Calculated properties

We ran DFT-r2SCAN on YNi2Si2 [I4/mmm] and found that its chroma in the L*a*b* color space is 16, its L* colour parameter is 78, its color coordinate a* is 3, its b* (yellowness/blueness) is 16, its lowest plasma energy ħω_p over all polarisations is 4.13 eV and its α_sol (flat surface) is 38 %.